First-principles data

We ran r2SCAN on CsCl-type NiTi and found that its theoretical density is 6.63 g/cm³, its energy relative to competing phases is 71 meV atom⁻¹, its atomization energy per atom is 5.00 eV per atom and its density of states at the Fermi level is 1.23 per eV per atom. Measurements on it find a density of 6.45 g/cm³ (austenite).
We ran r2SCAN on Mn7GaN2 (P4/mmm) and found that its theoretical density is 6.43 g/cm³, its energy relative to competing phases is 3 meV atom⁻¹, its atomization energy per atom is 3.86 eV per atom and its density of states at the Fermi level is 0.45 per eV per atom.
When ScSnTi<sub>2</sub> (Cmcm) is calculated with r2SCAN, the theoretical density is 5.25 g/cm³, the energy relative to competing phases is -4 meV atom⁻¹, the atomization energy per atom is 4.61 eV per atom and the density of states at the Fermi level is 0.63 per eV per atom.
We ran r2SCAN on PbLa4Te3 (I4/mmm) and found that its theoretical density is 6.81 g/cm³, its energy relative to competing phases is -8 meV atom⁻¹, its atomization energy per atom is 4.81 eV per atom and its density of states at the Fermi level is 0.46 per eV per atom.
We ran r2SCAN on As<sub>2</sub>Rh<sub>3</sub>Sr (C2/m) and found that its theoretical density is 8.63 g/cm³, its energy relative to competing phases is 3 meV atom⁻¹, its atomization energy per atom is 4.74 eV per atom and its density of states at the Fermi level is 0.43 per eV per atom.
When Ba<sub>4</sub>In<sub>2</sub>O (I4<sub>1</sub>/amd) is calculated with r2SCAN, the theoretical density is 5.64 g/cm³, the energy relative to competing phases is 10 meV atom⁻¹, the atomization energy per atom is 3.41 eV per atom and the density of states at the Fermi level is 0.07 per eV per atom.
When Mn<sub>3</sub>Na<sub>2</sub>O<sub>7</sub> (P-1) is calculated with r2SCAN, the theoretical density is 3.95 g/cm³, the energy relative to competing phases is -62 meV atom⁻¹ and the atomization energy per atom is 4.70 eV per atom.
When CaZn<sub>2</sub> (P6<sub>3</sub>/mmc) is calculated with r2SCAN, the theoretical density is 4.87 g/cm³, the energy relative to competing phases is 21 meV atom⁻¹, the atomization energy per atom is 1.97 eV per atom and the density of states at the Fermi level is 0.43 per eV per atom.
When CN<sub>3</sub>Th<sub>4</sub> (I4/mmm) is calculated with r2SCAN, the theoretical density is 11.44 g/cm³, the energy relative to competing phases is 2 meV atom⁻¹, the atomization energy per atom is 7.14 eV per atom and the density of states at the Fermi level is 0.42 per eV per atom.
We ran r2SCAN+U on MoO<sub>2</sub> (Pnma) and found that its theoretical density is 5.95 g/cm³, its energy relative to competing phases is 83 meV atom⁻¹ and its density of states at the Fermi level is 0.06 per eV per atom. Experimentally, MoO2 (P21/c) has a density of 6470 kg/m³, or 6.47 g/cm³ (298 K).
When TcCuAl2 (Fm-3m) is calculated with r2SCAN, the theoretical density is 6.74 g/cm³, the energy relative to competing phases is 124 meV atom⁻¹, the atomization energy per atom is 4.64 eV per atom and the density of states at the Fermi level is 0.52 per eV per atom.
When Al<sub>2</sub>SiTe (Pna2<sub>1</sub>) is calculated with r2SCAN+rVV10, the theoretical density is 3.32 g/cm³ and the atomization energy per atom is 3.87 eV per atom.
When Cs<sub>2</sub>S<sub>3</sub>Si (C2/m) is calculated with r2SCAN+rVV10, the theoretical density is 3.32 g/cm³, the energy relative to competing phases is -45 meV atom⁻¹ and the atomization energy per atom is 3.96 eV per atom.
We ran r2SCAN on Pd<sub>3</sub>SbSn<sub>2</sub> (Cmcm) and found that its theoretical density is 9.26 g/cm³, its energy relative to competing phases is 4 meV atom⁻¹, its atomization energy per atom is 4.02 eV per atom and its density of states at the Fermi level is 0.46 per eV per atom.
We ran HSE06 on Dy2Ge2O7 (C2/m) and found that its theoretical density is 6.24 g/cm³ and its energy relative to competing phases is -40 meV atom⁻¹.
We ran r2SCAN on Ni<sub>7</sub>O<sub>12</sub>Y (Im-3) and found that its theoretical density is 6.29 g/cm³, its atomization energy per atom is 4.93 eV per atom and its density of states at the Fermi level is 0.16 per eV per atom.
When Hg<sub>4</sub>S<sub>2</sub>SeTe (I-42m) is calculated with r2SCAN+rVV10, the theoretical density is 7.79 g/cm³, the energy relative to competing phases is 45 meV atom⁻¹, the atomization energy per atom is 1.97 eV per atom and the density of states at the Fermi level is 0.01 per eV per atom.
When NiO<sub>6</sub>Sr<sub>2</sub>Ta (I4/m) is calculated with r2SCAN, the theoretical density is 7.07 g/cm³, the energy relative to competing phases is 28 meV atom⁻¹, the atomization energy per atom is 6.07 eV per atom and the density of states at the Fermi level is 0.08 per eV per atom.
We ran r2SCAN on HfN<sub>5</sub>Sc<sub>4</sub> (Immm) and found that its theoretical density is 6.25 g/cm³, its energy relative to competing phases is 6 meV atom⁻¹, its atomization energy per atom is 6.83 eV per atom and its density of states at the Fermi level is 0.13 per eV per atom.
When SbTe<sub>3</sub> (P4/mmm) is calculated with r2SCAN+rVV10, the theoretical density is 6.69 g/cm³, the energy relative to competing phases is 124 meV atom⁻¹, the atomization energy per atom is 2.53 eV per atom and the density of states at the Fermi level is 0.568 per eV per atom.
When Rb<sub>2</sub>S<sub>2</sub> (P-62m) is calculated with r2SCAN+rVV10, the theoretical density is 2.88 g/cm³, the energy relative to competing phases is -33 meV atom⁻¹ and the atomization energy per atom is 3.06 eV per atom. When Rb2S2 (phase not stated) is measured, the density is 2.79 g/cm³.
When WRh5 (P-62m) is calculated with r2SCAN, the theoretical density is 13.85 g/cm³, the energy relative to competing phases is 18 meV atom⁻¹, the atomization energy per atom is 6.05 eV per atom and the density of states at the Fermi level is 1.00 per eV per atom.
When BaPdS<sub>2</sub> (Cmcm) is calculated with r2SCAN+rVV10, the theoretical density is 5.05 g/cm³, the energy relative to competing phases is 17 meV atom⁻¹ and the atomization energy per atom is 4.63 eV per atom.
When CrFeLa<sub>2</sub>O<sub>6</sub> (P2<sub>1</sub>/c) is calculated with r2SCAN+U, the theoretical density is 6.65 g/cm³ and the energy relative to competing phases is 9 meV atom⁻¹.
We ran r2SCAN on SrIn2O4 (P21/c) and found that its theoretical density is 6.02 g/cm³, its energy relative to competing phases is 134 meV atom⁻¹ and its atomization energy per atom is 4.67 eV per atom.
We ran r2SCAN on ordered Hf<sub>0.25</sub>Ti<sub>0.75</sub> (P6<sub>3</sub>/mmc) and found that its theoretical density is 7.19 g/cm³, its energy relative to competing phases is 44 meV atom⁻¹, its atomization energy per atom is 5.07 eV per atom and its density of states at the Fermi level is 0.88 per eV per atom.
When AgS<sub>2</sub>V (P6<sub>3</sub>/mmc) is calculated with r2SCAN, the theoretical density is 5.28 g/cm³, the energy relative to competing phases is 7 meV atom⁻¹, the atomization energy per atom is 4.16 eV per atom and the density of states at the Fermi level is 0.03 per eV per atom.
We ran r2SCAN on Ca<sub>3</sub>Ge<sub>3</sub>Zn (C2/m) and found that its theoretical density is 4.19 g/cm³, its energy relative to competing phases is 29 meV atom⁻¹, its atomization energy per atom is 3.44 eV per atom and its density of states at the Fermi level is 0.21 per eV per atom.
When marcasite-type FeP2 (Pnnm) is calculated with r2SCAN+rVV10, the theoretical density is 5.22 g/cm³, the energy relative to competing phases is -43 meV atom⁻¹ and the atomization energy per atom is 4.47 eV per atom. Measurements on it find a density of 5.12 g/cm³ (X-ray).
When Cu2Se3 (Fdd2) is calculated with r2SCAN+rVV10, the theoretical density is 5.95 g/cm³, the energy relative to competing phases is 107 meV atom⁻¹, the atomization energy per atom is 3.33 eV per atom and the density of states at the Fermi level is 0.35 per eV per atom.
When Nd2Co5B4 (Fmmm) is calculated with r2SCAN, the theoretical density is 8.06 g/cm³, the energy relative to competing phases is 42 meV atom⁻¹ and the density of states at the Fermi level is 0.24 per eV per atom.
When Cu3MgFe2O8 (R-3m) is calculated with r2SCAN+U, the theoretical density is 5.29 g/cm³, the energy relative to competing phases is 60 meV atom⁻¹ and the density of states at the Fermi level is 0.24 per eV per atom.